| Compound | System | Method | Remark | Average effective coordination number (ECN) of strontium atoms | Average Sr bond length [Å] | Average Bader charge of Sr [e] | Smallest separation between strontium and a vacant oxygen site [Å] | Average bond vector change in regions remote from the dopants [Å] |
|---|---|---|---|---|---|---|---|---|
| a free-standing (101) film of 6 cation layers cut from tetragonal (P42/nmc) ZrO2 | indexed on a 3.6 × 3.6 × 5.2 Å cell, with 2 H2O taken up on each face, doped with 1 Sr for Zr and 1 O vacancy per 45 Å² cell, dopants in the middle layers | r2SCAN+rVV10 | not checked against measurements | 7.9 | 2.466 | 1.59 | 4.09 | 0.14 |